Relaxed structures from a DFT study of interstitial Ag at the 90° Shockley partial in Si (Fd-3m)

They can include metastable forms and reference structures, such as a clean host or a free molecule. Learned potentials proposed many of the starting structures, and made any amorphous part.

The defect in the dipole's cell (AgSi576, charge +3), relaxed in r2SCAN:
577
Lattice="18.8602 -18.9094 0.0129 21.0645 18.9094 -0.0214 0 0 15.3992" pbc="T T T"
Si 19.645 -16.145 0.021
Si 21.837 -15.347 0.021
Si 15.07 -12.987 0.015
Si 21.737 -12.987 0.014
Si 17.292 -12.197 0.017
Si 23.924 -12.161 0.012
Si 10.548 -9.861 0.016
Si 17.258 -9.831 0.013
Si 23.896 -9.817 0.008
Si 19.483 -9.051 0.011
Si 19.513 -6.687 0.012
Si 26.124 -6.698 0.001
Si 8.263 -5.884 0.009
Si 15.066 -5.895 0.005
Si 21.74 -5.902 0.008
Si 28.337 -5.932 0.022
Si 28.381 -3.586 0.035
Si 15.164 -3.529 0.005
Si 21.844 -3.54 0.01
Si 3.688 -2.758 0.02
Si 17.436 -2.756 0.005
Si 24.077 -2.753 0.004
Si 17.734 -0.405 0.014
Si 1.095 0.4 0.033
Si 19.97 0.399 -0.004
Si 34.017 2.724 0.025
Si 7.341 2.788 0.002
Si 20.259 2.75 0.006
Si 13.745 2.893 0.016
Si 29.327 3.44 0.047
Si 22.506 3.546 0.005
Si 15.954 3.604 0.006
Si 36.231 3.558 0.007
Si 29.361 5.836 0.02
Si 16.017 5.941 0.009
Si 22.62 5.906 0.004
Si 31.607 6.648 0
Si 18.227 6.71 0.002
Si 24.862 6.681 0.006
Si 24.896 9.049 0.003
Si 11.643 9.06 -0.009
Si 18.251 9.059 0.005
Si 13.851 9.823 0.024
Si 20.461 9.846 -0.001
Si 27.131 9.829 0.013
Si 20.428 12.204 -0.002
Si 27.107 12.205 0.001
Si 16.023 12.939 -0.012
Si 22.638 12.993 -0.005
Si 22.542 15.355 -0.006
Si 18.108 16.134 -0.01
Si 3.356 -0.398 0.081
Si 7.633 0.426 0.073
Si 13.827 12.156 0.058
Si 30.596 -2.859 0.162
Si 13.349 0.611 0.263
Si 31.142 -0.625 0.699
Si 11.135 0.614 1.255
Si 33.344 -0.611 1.682
Si 11.719 -3.425 1.806
Si 10.579 2.865 1.76
Si 16.326 -16.14 1.943
Si 18.53 -15.341 1.945
Si 18.42 -12.982 1.939
Si 25.023 -12.959 1.923
Si 13.895 -12.249 1.938
Si 20.63 -12.196 1.936
Si 13.89 -9.857 1.93
Si 20.593 -9.837 1.933
Si 27.185 -9.82 1.907
Si 16.129 -9.06 1.939
Si 29.405 -9.096 1.925
Si 9.431 -9.038 1.942
Si 22.803 -9.042 1.933
Si 29.398 -6.777 1.932
Si 16.162 -6.683 1.941
Si 22.83 -6.689 1.932
Si 9.437 -6.635 1.93
Si 18.407 -5.906 1.937
Si 25.046 -5.909 1.925
Si 11.687 -5.823 1.869
Si 25.135 -3.556 1.929
Si 4.838 -3.535 1.949
Si 18.512 -3.54 1.941
Si 33.751 -2.901 1.929
Si 20.761 -2.751 1.931
Si 14.054 -2.701 1.909
Si 21.038 -0.396 1.916
Si 27.603 -0.429 1.888
Si 23.305 0.394 1.868
Si 37.721 0.409 1.916
Si 23.618 2.744 1.919
Si 4.079 2.761 1.935
Si 16.966 2.756 1.937
Si 32.729 3.397 1.936
Si 19.191 3.546 1.932
Si 25.91 3.498 1.918
Si 6.233 3.607 1.905
Si 12.713 3.728 1.92
Si 32.719 5.81 1.922
Si 19.299 5.903 1.929
Si 25.988 5.874 1.922
Si 12.735 6.035 1.931
Si 14.951 6.737 1.933
Si 21.523 6.696 1.928
Si 8.344 6.766 1.863
Si 28.268 9.034 1.936
Si 14.955 9.065 1.945
Si 21.56 9.059 1.928
Si 17.156 9.846 1.928
Si 23.784 9.845 1.926
Si 17.12 12.192 1.927
Si 23.761 12.212 1.924
Si 19.315 12.987 1.922
Si 25.985 13.007 1.926
Si 19.214 15.341 1.916
Si 21.404 16.143 1.916
Si 21.09 18.504 1.925
Si 31.594 -6.016 2.02
Si 27.35 -2.785 1.959
Si 7.063 -2.708 1.956
Si 14.527 -0.373 2.01
Si 4.486 0.413 2.001
Si 16.743 0.401 1.962
Si 30.382 2.652 2.028
Si 28.249 6.635 1.957
Si 31.575 -3.693 2.091
Si 6.796 -0.342 2.107
Si 29.796 0.349 2.322
Si 11.234 -0.344 3.461
Si 34.268 0.349 3.677
Si 9.473 3.681 3.696
Si 26.088 -9.071 3.838
Si 12.774 -9.028 3.846
Si 26.089 -6.742 3.85
Si 12.79 -6.63 3.824
Si 24.068 -2.757 3.847
Si 10.661 -2.65 3.754
Si 24.291 -0.402 3.824
Si 36.575 -0.414 3.782
Si 1.11 0.406 3.847
Si 26.508 0.374 3.779
Si 33.989 2.713 3.828
Si 13.685 2.781 3.828
Si 22.521 3.541 3.844
Si 36.213 3.54 3.835
Si 22.631 5.907 3.848
Si 9.449 6.006 3.765
Si 24.876 6.686 3.844
Si 24.914 9.063 3.846
Si 20.418 12.197 3.848
Si 27.151 12.254 3.846
Si 22.627 12.985 3.846
Si 22.522 15.344 3.841
Si 18.112 16.147 3.837
Si 19.648 -16.143 3.869
Si 21.838 -15.343 3.87
Si 15.063 -13.003 3.857
Si 21.731 -12.989 3.862
Si 17.287 -12.209 3.86
Si 23.927 -12.195 3.857
Si 10.546 -9.864 3.862
Si 17.259 -9.843 3.858
Si 23.887 -9.849 3.855
Si 19.483 -9.059 3.857
Si 19.516 -6.696 3.856
Si 28.305 -6.042 3.852
Si 15.05 -5.869 3.863
Si 21.74 -5.904 3.854
Si 8.326 -5.804 3.864
Si 28.326 -3.735 3.863
Si 34.819 -3.612 3.88
Si 15.124 -3.492 3.87
Si 21.843 -3.546 3.852
Si 8.314 -3.39 3.854
Si 3.663 -2.767 3.864
Si 17.415 -2.742 3.866
Si 3.34 -0.406 3.87
Si 17.719 -0.391 3.923
Si 13.429 0.424 3.902
Si 19.988 0.397 3.873
Si 26.984 2.703 3.876
Si 20.272 2.751 3.855
Si 7.298 2.891 3.857
Si 15.9 3.553 3.856
Si 29.355 5.831 3.911
Si 15.993 5.906 3.86
Si 31.605 6.643 3.853
Si 18.209 6.687 3.852
Si 11.644 6.771 3.852
Si 18.24 9.04 3.85
Si 11.637 9.091 3.858
Si 13.858 9.812 3.876
Si 20.449 9.837 3.851
Si 27.152 9.863 3.853
Si 13.843 12.134 3.908
Si 16.022 12.954 3.861
Si 30.461 -2.872 4.02
Si 29.318 3.434 3.971
Si 7.707 0.602 4.122
Si 29.898 -0.622 4.514
Si 9.909 0.604 5.124
Si 27.69 -0.616 5.522
Si 10.448 2.849 5.628
Si 11.709 -3.435 5.739
Si 33.419 -0.427 5.697
Si 37.707 0.401 5.7
Si 8.358 6.747 5.714
Si 21.109 18.512 5.742
Si 16.3 -16.149 5.785
Si 18.512 -15.353 5.792
Si 18.41 -12.992 5.789
Si 25.022 -12.945 5.796
Si 13.94 -12.2 5.781
Si 20.621 -12.207 5.788
Si 13.913 -9.825 5.769
Si 20.583 -9.848 5.785
Si 27.192 -9.83 5.76
Si 22.791 -9.06 5.779
Si 29.399 -9.067 5.793
Si 9.43 -9.045 5.789
Si 16.147 -9.045 5.78
Si 16.176 -6.677 5.778
Si 22.811 -6.711 5.781
Si 29.395 -6.745 5.8
Si 9.435 -6.645 5.786
Si 31.602 -6.006 5.838
Si 18.419 -5.905 5.779
Si 25.022 -5.945 5.774
Si 11.681 -5.831 5.763
Si 4.823 -3.551 5.78
Si 25.081 -3.608 5.776
Si 18.527 -3.544 5.779
Si 27.289 -2.897 5.764
Si 20.775 -2.751 5.778
Si 33.702 -2.792 5.779
Si 7.034 -2.709 5.77
Si 14.015 -2.695 5.818
Si 21.06 -0.399 5.79
Si 4.326 0.408 5.821
Si 16.583 0.407 5.845
Si 23.296 0.406 5.769
Si 16.953 2.75 5.784
Si 4.081 2.773 5.783
Si 23.599 2.756 5.78
Si 19.187 3.538 5.775
Si 25.871 3.531 5.778
Si 32.857 3.523 5.78
Si 6.242 3.628 5.8
Si 12.66 3.583 5.754
Si 12.703 5.927 5.763
Si 19.297 5.9 5.777
Si 25.974 5.898 5.779
Si 32.783 5.894 5.772
Si 14.916 6.695 5.784
Si 21.524 6.688 5.772
Si 28.226 6.674 5.804
Si 14.937 9.035 5.8
Si 21.56 9.051 5.773
Si 28.259 9.057 5.785
Si 17.147 9.813 5.775
Si 23.785 9.834 5.772
Si 17.124 12.156 5.771
Si 23.757 12.201 5.768
Si 19.311 12.986 5.771
Si 25.979 12.993 5.77
Si 19.217 15.347 5.764
Si 21.41 16.146 5.767
Si 31.578 -3.685 5.888
Si 6.532 -0.375 5.883
Si 14.262 -0.335 5.947
Si 30.634 2.694 5.873
Si 31.236 0.388 6.121
Si 9.815 -0.376 7.309
Si 26.767 0.335 7.531
Si 10.411 -2.682 7.597
Si 24.443 -0.409 7.638
Si 34.539 0.411 7.563
Si 9.468 3.673 7.587
Si 9.441 5.996 7.642
Si 19.644 -16.145 7.716
Si 21.836 -15.347 7.719
Si 15.071 -12.985 7.713
Si 21.736 -12.987 7.712
Si 17.293 -12.196 7.715
Si 23.924 -12.162 7.711
Si 10.549 -9.86 7.717
Si 17.258 -9.83 7.711
Si 23.895 -9.819 7.707
Si 19.484 -9.05 7.71
Si 12.784 -9.049 7.696
Si 26.104 -9.041 7.684
Si 12.812 -6.665 7.674
Si 19.514 -6.687 7.711
Si 26.121 -6.701 7.699
Si 8.263 -5.884 7.71
Si 15.066 -5.895 7.704
Si 21.741 -5.901 7.706
Si 28.334 -5.939 7.72
Si 28.371 -3.595 7.723
Si 34.807 -3.639 7.674
Si 8.188 -3.511 7.699
Si 15.165 -3.529 7.704
Si 21.846 -3.539 7.708
Si 3.689 -2.758 7.719
Si 17.436 -2.756 7.703
Si 24.08 -2.753 7.697
Si 17.734 -0.405 7.712
Si 36.734 -0.409 7.655
Si 1.095 0.4 7.724
Si 19.97 0.399 7.692
Si 27.022 2.698 7.666
Si 34.016 2.732 7.709
Si 7.341 2.788 7.702
Si 20.259 2.75 7.705
Si 13.745 2.893 7.716
Si 22.507 3.545 7.703
Si 29.326 3.452 7.722
Si 15.953 3.604 7.706
Si 36.232 3.561 7.702
Si 29.36 5.845 7.714
Si 16.017 5.941 7.71
Si 22.62 5.906 7.703
Si 31.609 6.649 7.697
Si 11.647 6.739 7.683
Si 18.227 6.709 7.702
Si 24.863 6.681 7.705
Si 24.896 9.049 7.702
Si 11.642 9.061 7.69
Si 18.251 9.058 7.705
Si 13.849 9.826 7.725
Si 20.461 9.846 7.697
Si 27.131 9.829 7.714
Si 20.429 12.204 7.693
Si 27.107 12.206 7.701
Si 16.023 12.935 7.685
Si 22.639 12.993 7.694
Si 22.542 15.355 7.69
Si 18.105 16.133 7.686
Si 30.584 -2.869 7.841
Si 3.356 -0.398 7.779
Si 7.633 0.426 7.773
Si 13.824 12.161 7.757
Si 13.348 0.612 7.963
Si 31.113 -0.618 8.276
Si 11.135 0.614 8.955
Si 33.376 -0.639 9.269
Si 11.719 -3.426 9.506
Si 10.578 2.865 9.46
Si 16.33 -16.134 9.639
Si 18.535 -15.339 9.642
Si 18.422 -12.98 9.637
Si 25.023 -12.959 9.622
Si 13.897 -12.248 9.636
Si 20.631 -12.196 9.635
Si 13.89 -9.856 9.629
Si 20.593 -9.837 9.632
Si 27.185 -9.82 9.607
Si 16.13 -9.059 9.638
Si 29.405 -9.097 9.625
Si 9.432 -9.04 9.643
Si 22.802 -9.044 9.633
Si 29.396 -6.776 9.632
Si 16.162 -6.683 9.64
Si 22.827 -6.691 9.631
Si 9.437 -6.636 9.63
Si 18.408 -5.906 9.636
Si 25.042 -5.916 9.624
Si 11.687 -5.824 9.569
Si 25.124 -3.564 9.626
Si 4.838 -3.535 9.648
Si 18.513 -3.54 9.64
Si 33.745 -2.915 9.622
Si 20.762 -2.751 9.628
Si 14.054 -2.701 9.608
Si 27.549 -0.453 9.59
Si 21.037 -0.397 9.611
Si 23.304 0.394 9.557
Si 37.733 0.416 9.595
Si 23.618 2.744 9.616
Si 4.078 2.761 9.634
Si 16.967 2.756 9.636
Si 32.739 3.392 9.633
Si 19.191 3.545 9.631
Si 25.91 3.497 9.611
Si 6.233 3.607 9.605
Si 12.713 3.729 9.62
Si 32.72 5.81 9.622
Si 19.299 5.903 9.629
Si 25.989 5.873 9.619
Si 12.734 6.036 9.631
Si 14.95 6.738 9.633
Si 21.523 6.697 9.627
Si 8.344 6.766 9.562
Si 28.269 9.031 9.637
Si 14.954 9.067 9.645
Si 21.56 9.059 9.626
Si 17.155 9.846 9.628
Si 23.784 9.845 9.625
Si 17.12 12.192 9.625
Si 23.761 12.212 9.623
Si 19.317 12.981 9.618
Si 25.985 13.007 9.626
Si 19.22 15.333 9.604
Si 21.407 16.142 9.613
Si 21.099 18.504 9.619
Si 31.589 -6.005 9.72
Si 27.343 -2.809 9.655
Si 7.063 -2.708 9.656
Si 14.527 -0.373 9.71
Si 4.484 0.413 9.7
Si 16.744 0.4 9.661
Si 30.367 2.669 9.71
Si 28.25 6.631 9.657
Si 31.557 -3.677 9.788
Si 6.795 -0.342 9.807
Si 29.74 0.358 9.915
Si 11.234 -0.344 11.161
Ag 31.934 0.154 11.198
Si 34.409 0.385 11.426
Si 9.473 3.682 11.395
Si 26.085 -9.076 11.539
Si 12.774 -9.03 11.546
Si 12.79 -6.631 11.524
Si 24.065 -2.76 11.547
Si 10.66 -2.65 11.454
Si 24.268 -0.403 11.52
Si 36.665 -0.447 11.483
Si 1.11 0.407 11.547
Si 26.476 0.389 11.473
Si 34.021 2.741 11.537
Si 13.685 2.781 11.527
Si 22.521 3.541 11.542
Si 36.242 3.563 11.537
Si 22.631 5.907 11.547
Si 9.449 6.007 11.465
Si 24.876 6.686 11.542
Si 18.24 9.04 11.55
Si 24.914 9.062 11.545
Si 20.419 12.195 11.547
Si 27.151 12.253 11.546
Si 22.628 12.984 11.545
Si 22.524 15.343 11.54
Si 18.126 16.115 11.536
Si 19.648 -16.142 11.569
Si 21.839 -15.343 11.57
Si 15.071 -12.986 11.558
Si 21.731 -12.99 11.562
Si 17.295 -12.202 11.56
Si 23.926 -12.197 11.557
Si 10.546 -9.869 11.563
Si 23.884 -9.852 11.555
Si 17.262 -9.838 11.558
Si 19.486 -9.056 11.557
Si 19.516 -6.694 11.556
Si 26.082 -6.749 11.551
Si 28.299 -6.056 11.555
Si 15.05 -5.87 11.563
Si 21.739 -5.904 11.554
Si 8.325 -5.804 11.564
Si 28.304 -3.752 11.568
Si 34.819 -3.607 11.578
Si 15.124 -3.493 11.57
Si 21.84 -3.547 11.552
Si 8.314 -3.39 11.554
Si 3.663 -2.767 11.564
Si 17.415 -2.743 11.566
Si 3.34 -0.405 11.57
Si 17.719 -0.392 11.622
Si 13.429 0.424 11.601
Si 19.988 0.397 11.57
Si 26.977 2.709 11.575
Si 20.272 2.75 11.554
Si 7.297 2.892 11.557
Si 15.901 3.553 11.555
Si 29.355 5.821 11.613
Si 15.994 5.906 11.559
Si 31.605 6.636 11.555
Si 18.209 6.687 11.551
Si 11.644 6.772 11.552
Si 11.638 9.092 11.559
Si 13.857 9.818 11.576
Si 20.45 9.836 11.551
Si 27.153 9.861 11.554
Si 13.84 12.142 11.607
Si 16.022 12.956 11.559
Si 30.437 -2.894 11.739
Si 29.317 3.419 11.678
Si 7.706 0.602 11.822
Si 29.803 -0.671 12.299
Si 9.909 0.605 12.823
Si 27.596 -0.609 13.242
Si 10.447 2.849 13.328
Si 11.709 -3.435 13.438
Si 37.719 0.407 13.421
Si 8.358 6.747 13.414
Si 21.118 18.511 13.448
Si 16.306 -16.144 13.49
Si 18.518 -15.351 13.494
Si 18.411 -12.99 13.49
Si 25.022 -12.944 13.496
Si 13.938 -12.203 13.484
Si 20.622 -12.206 13.488
Si 13.911 -9.827 13.47
Si 20.583 -9.848 13.486
Si 27.193 -9.829 13.46
Si 22.791 -9.061 13.479
Si 29.401 -9.066 13.494
Si 9.43 -9.046 13.489
Si 16.146 -9.046 13.481
Si 16.175 -6.678 13.478
Si 22.809 -6.712 13.482
Si 29.397 -6.744 13.503
Si 9.435 -6.646 13.485
Si 31.605 -6.001 13.543
Si 18.419 -5.905 13.48
Si 25.02 -5.948 13.476
Si 11.681 -5.832 13.463
Si 4.823 -3.551 13.48
Si 25.071 -3.612 13.48
Si 18.526 -3.544 13.48
Si 27.282 -2.907 13.475
Si 20.774 -2.751 13.479
Si 33.71 -2.791 13.482
Si 7.034 -2.709 13.47
Si 14.015 -2.696 13.517
Si 21.054 -0.398 13.49
Si 33.456 -0.423 13.456
Si 4.324 0.408 13.522
Si 16.584 0.406 13.545
Si 23.289 0.407 13.472
Si 16.954 2.749 13.483
Si 4.081 2.773 13.483
Si 23.596 2.757 13.479
Si 19.187 3.538 13.474
Si 25.867 3.533 13.481
Si 32.859 3.509 13.493
Si 6.242 3.629 13.5
Si 12.66 3.582 13.453
Si 12.703 5.927 13.463
Si 19.298 5.9 13.476
Si 25.972 5.899 13.478
Si 32.781 5.884 13.475
Si 14.916 6.695 13.483
Si 21.525 6.688 13.472
Si 28.228 6.666 13.507
Si 14.937 9.036 13.498
Si 21.56 9.051 13.473
Si 28.26 9.051 13.485
Si 17.146 9.816 13.475
Si 23.785 9.834 13.471
Si 17.123 12.16 13.472
Si 23.756 12.201 13.468
Si 19.313 12.98 13.473
Si 25.978 12.993 13.469
Si 19.224 15.339 13.473
Si 21.413 16.145 13.467
Si 31.581 -3.677 13.602
Si 6.531 -0.375 13.583
Si 14.263 -0.335 13.647
Si 30.629 2.675 13.593
Si 31.2 0.358 13.917
Si 9.815 -0.375 15.008
Si 10.411 -2.682 15.296
Si 24.43 -0.408 15.344
Si 26.743 0.348 15.264
Si 34.53 0.394 15.346
Si 9.468 3.673 15.287
Si 9.441 5.996 15.342
Si 12.783 -9.05 15.397
Si 26.105 -9.038 15.385
Si 12.812 -6.665 15.374
Si 34.809 -3.633 15.385
Si 8.188 -3.511 15.398
Si 36.732 -0.41 15.368
Si 27.018 2.705 15.368
Si 11.647 6.738 15.382
